| Compound | Space group | Theory | Energy of formation [eV/atom] | experimental value |
|---|---|---|---|---|
| CaAgAs | P-62m | r2SCAN | -0.90 | - |
| Zr3Ga | Pm-3m | r2SCAN | -0.35 | - |
| tin diiodide | C2/m | r2SCAN+rVV10 | -0.52 | formation enthalpy = -34.4 kcal/mol (298 K) |
| YGaBr | P-3m1 | r2SCAN+rVV10 | -1.43 | - |
| ScIrGe | Pnma | r2SCAN+rVV10 | -1.04 | - |
| tungstic oxide | Pm | r2SCAN+U | -2.19 | WO3 (P21/c): formation enthalpy = -201.45 kcal/mol (298 K, yellow form) |
| B2 LaMg | Pm-3m | r2SCAN | -0.12 | formation enthalpy = -5.7 kcal/mol (298 K) |
| Ti3Ni3Sb4 | I-43d | r2SCAN | -0.43 | - |
| ZnWN2 | P63mc | HSE06 | -0.32 | - |
| Mo4C3 | P-6m2 | r2SCAN | 0.15 | - |
| Na5Ca5Au2O4 | R-3m | r2SCAN | -1.67 | - |
| SiIBr | Pnma | r2SCAN+D4 | -0.52 | - |
| Li2BaGe2 | I4/mmm | r2SCAN+rVV10 | -0.51 | - |
| NaNbTeS | P63mc | r2SCAN | -1.04 | - |
| Tl3BiSnSe4 | P3m1 | r2SCAN | -0.45 | - |
| Ti2ZnAl3 | Cmmm | r2SCAN | -0.43 | - |
| alpha-Hg2MoO4 | C2/c | r2SCAN | -1.38 | - |
| HfBe | Cmcm | r2SCAN | -0.10 | - |
| Sr2AgS2I2 | I4/mmm | r2SCAN+rVV10 | -1.54 | - |
| Zn4BAsO4 | I-4 | r2SCAN | -1.34 | - |
| La4N3 | Pm-3m | r2SCAN | -1.28 | - |
| Y2Se3Br | Cmcm | rev-vdW-DF2 | -1.75 | - |
| NaPdH | P4/mmm | r2SCAN | -0.23 | - |
| Nd6Ti8O25 | C2/c | r2SCAN | -3.53 | - |
| TaO2(OCN) | Pc | rev-vdW-DF2 | -1.71 | - |
| CsCdScTe3 | Cmcm | r2SCAN+rVV10 | -1.17 | - |
| SrCuH | R-3m | r2SCAN | -0.26 | - |
| Li2Pd2Sb | R-3m | PBE | -0.57 | - |
| double half-Heusler Ti2FeNiSb2 | I-42d | r2SCAN | -0.58 | - |
| TlZnS2 | P-3m1 | r2SCAN+rVV10 | -0.59 | - |
| Zr11Ga5 | Amm2 | r2SCAN | -0.43 | - |
| Li2MgHfO4 | Imm2 | r2SCAN | -2.99 | - |